Simulation summary

* tantalum tungsten molybdenum nitride (Ta2WMoN4) in Amm2: LAK (remark: doubtful: it includes the strain energy of another functional's geometry) enthalpy of formation -0.7 eV per atom
* sodium lithium cadmium iodide (NaLiCdI4) in P2/m: OFR2 (remark: doubtful) hole conductivity effective mass (directional harmonic mean) 0.956 mₑ